First-principles data

Task: estimate the r2SCAN (our DFT code, free layers: 2, k points: 12, layers: 4) result for O2 on an adsorbate-free rhodium monolayer supported on the iridium (111) surface.
Answer: O2 dissociation barrier 0.00 eV and O2 dissociative adsorption energy -4.13 eV

Q: What does BEEF-vdW (VASP, free layers: 3, k points: 12, layers: 6, spin orbit: False) give for O2 on a monolayer of Mo on W(110), bare?
A: The O2 dissociation barrier is 0.00 eV, the O2 dissociative adsorption energy is -7.91 eV and the work function before O2 arrives is 4.68 eV.